PBEsol predicts that PbCuAgGeS3Se (space group P1, No. 1) has a density of 5.916 g/cm3, an average distance from each atom to its closest neighbor of 2.343 angstrom, an a of 6.112 angstrom, a b-axis length of 6.126 angstrom, a unit-cell edge length c of 6.149 angstrom and a mean distance between the lead site and the 8 closest atoms of 3.166 angstrom.
PBEsol gives HfZr2VN4 (space group Pmmm, No. 47) a density of 8.806 g/cm3, an average distance from each atom to its closest neighbor of 2.203 angstrom, an a of 3.152 angstrom, a b-axis length of 4.466 angstrom, a unit-cell edge length c of 6.269 angstrom and a mean distance between the vanadium site and the 6 closest atoms of 2.211 angstrom.
r2SCAN predicts that HfTiSi2 (space group Pmn2_1, No. 31) has a density of 7.403 g/cm3, an average distance from each atom to its closest neighbor of 2.521 angstrom, an a of 3.701 angstrom, a b-axis length of 6.683 angstrom, a unit-cell edge length c of 5.125 angstrom and a mean distance between the hafnium site and the 7 closest atoms of 2.739 angstrom.
r2SCAN predicts that AuSbSn (space group F-43m) has a density of 9.290 g/cm3, an average distance from each atom to its closest neighbor of 2.939 angstrom, an a of 6.788 angstrom and a mean distance between the antimony site and the 4 closest atoms of 2.939 angstrom.
PBEsol predicts that CsSeO4 (space group P-1, No. 2) has a density of 3.760 g/cm3, an average distance from each atom to its closest neighbor of 1.841 angstrom, an a of 5.709 angstrom, a unit-cell edge length c of 7.793 angstrom and a mean distance between the cesium site and the 6 closest atoms of 3.124 angstrom.
r2SCAN+rVV10 gives SnSbTe3 (space group P21/m) a density of 6.391 g/cm3, an average distance from each atom to its closest neighbor of 3.000 angstrom, an a of 7.303 angstrom, a b-axis length of 4.260 angstrom, a unit-cell edge length c of 10.41 angstrom and a β (conventional cell) of 90.52 degrees.
PBEsol predicts that In3BAl2Sb6 (space group Pmm2, No. 25) has a density of 5.339 g/cm3, an average distance from each atom to its closest neighbor of 2.583 angstrom, an a of 4.342 angstrom, a b-axis length of 13.12 angstrom, a unit-cell edge length c of 6.224 angstrom and a mean distance between the boron site and the 4 closest atoms of 2.385 angstrom.
PBEsol predicts that Er2AsO2 (space group I4/mmm) has a density of 8.516 g/cm3, an average distance from each atom to its closest neighbor of 2.401 angstrom, an a of 3.688 angstrom, a unit-cell edge length c of 12.65 angstrom and a mean distance between the erbium site and the 4 closest atoms of 2.179 angstrom.
PBEsol predicts that InGeS (space group P4/nmm) has a density of 5.898 g/cm3, an average distance from each atom to its closest neighbor of 2.678 angstrom, an a of 3.725 angstrom, a unit-cell edge length c of 8.909 angstrom and a mean distance between the indium site and the 9 closest atoms of 2.991 angstrom.
r2SCAN predicts that TaTi3C4 (space group Cmmm) has a density of 7.439 g/cm3, an average distance from each atom to its closest neighbor of 2.178 angstrom, an a of 6.168 angstrom, a b-axis length of 8.728 angstrom, a unit-cell edge length c of 3.090 angstrom and a mean distance between the tantalum site and the 6 closest atoms of 2.192 angstrom.
r2SCAN predicts that LaPdAl (space group P-6m2) has a density of 6.365 g/cm3, an average distance from each atom to its closest neighbor of 2.818 angstrom, an a of 4.464 angstrom, a unit-cell edge length c of 4.117 angstrom and a mean distance between the aluminum site and the 3 closest atoms of 2.577 angstrom.
r2SCAN gives TiIrCu (space group Cmcm, No. 63) a density of 11.62 g/cm3, an average distance from each atom to its closest neighbor of 2.535 angstrom, an a of 4.186 angstrom, a b-axis length of 8.535 angstrom, a unit-cell edge length c of 4.857 angstrom and a mean distance between the titanium site and the 15 closest atoms of 2.917 angstrom.
r2SCAN predicts that Pd2Cl3F5 (space group Cm, No. 8) has a density of 4.263 g/cm3, an average distance from each atom to its closest neighbor of 2.024 angstrom, an a of 9.479 angstrom, a b-axis length of 6.788 angstrom, a unit-cell edge length c of 6.800 angstrom and a β (conventional cell) of 132.5 degrees.
HSE06 predicts that LiAgIn2Se2S2 (space group C2) has a density of 4.616 g/cm3, an average distance from each atom to its closest neighbor of 2.508 angstrom, an a of 8.401 angstrom, a b-axis length of 11.53 angstrom, a unit-cell edge length c of 5.880 angstrom and a β (conventional cell) of 134.3 degrees.
r2SCAN gives Ti4W3Al (space group Pmmm, No. 47) a density of 10.01 g/cm3, an average distance from each atom to its closest neighbor of 2.685 angstrom, an a of 3.227 angstrom, a b-axis length of 4.536 angstrom, a unit-cell edge length c of 8.727 angstrom and an average distance from the Ti site to the atoms in its nearest-neighbour shell of 2.897 angstrom.
r2SCAN gives Hf2FeRh (space group P4/mmm, No. 123) a density of 13.02 g/cm3, an average distance from each atom to its closest neighbor of 2.756 angstrom, an a of 3.195 angstrom, a unit-cell edge length c of 6.443 angstrom and a mean distance between the iron site and the 8 closest atoms of 2.736 angstrom.
r2SCAN predicts that Zr4SiGe7 (space group Cm) has a density of 6.906 g/cm3, an average distance from each atom to its closest neighbor of 2.667 angstrom, an a of 7.591 angstrom, a b-axis length of 7.507 angstrom, a unit-cell edge length c of 7.839 angstrom and a β (conventional cell) of 104.0 degrees.
r2SCAN predicts that Fe2Al3 (space group P-3m1) (remark: not the ground state) has a density of 4.363 g/cm3, an average distance from each atom to its closest neighbor of 2.404 angstrom, an a of 4.139 angstrom, a unit-cell edge length c of 4.941 angstrom and an average distance from the Al site to the atoms in its nearest-neighbour shell of 2.685 angstrom.
r2SCAN gives ZnO2 (space group Pa-3) (+0.5% biaxial strain in the (110) plane) a density of 5.560 g/cm3, an average distance from each atom to its closest neighbor of 1.687 angstrom, a shortest O nearest-neighbour distance of 1.482 angstrom, a distance from O to its farthest first-shell neighbor of 1.483 angstrom and a strain component in the direction normal to (110) of -0.437 %. Experiment gives unstrained ZnO2 (Pa-3) a density of 5.5 g/cm³ (298 K).
rVV10 predicts that PNO2Br6 (space group C2/m) has a density of 3.717 g/cm3, an average distance from each atom to its closest neighbor of 2.047 angstrom, an a of 11.16 angstrom, a b-axis length of 7.179 angstrom, a unit-cell edge length c of 6.274 angstrom and a β (conventional cell) of 98.45 degrees.
HSE06 gives KBr2Cl (space group R-3m, No. 166) a density of 2.078 g/cm3, an average distance from each atom to its closest neighbor of 2.658 angstrom, an a of 5.369 angstrom, a unit-cell edge length c of 22.51 angstrom, a mean nearest-neighbour (NN) separation for bromine of 2.419 angstrom and a mean nearest-neighbour (NN) separation for chlorine of 2.419 angstrom.
HSE06 predicts that CdSnSSe (space group P-6m2, No. 187) has a density of 5.904 g/cm3, an average distance from each atom to its closest neighbor of 2.855 angstrom, an a of 4.007 angstrom, a unit-cell edge length c of 13.84 angstrom and a mean distance between the tin site and the 6 closest atoms of 2.963 angstrom.
PBEsol gives Ti2TaSi3 (space group P2/m, No. 10) a density of 6.904 g/cm3, an average distance from each atom to its closest neighbor of 2.679 angstrom, an a of 4.683 angstrom, a b-axis length of 2.775 angstrom, a unit-cell edge length c of 6.685 angstrom and a β (conventional cell) of 92.20 degrees.
r2SCAN predicts that Pt5Cd (space group Cmmm, No. 65) has a density of 19.08 g/cm3, an average distance from each atom to its closest neighbor of 2.781 angstrom, an a of 4.003 angstrom, a b-axis length of 12.02 angstrom, a unit-cell edge length c of 3.937 angstrom and a mean distance between the cadmium site and the 12 closest atoms of 2.823 angstrom.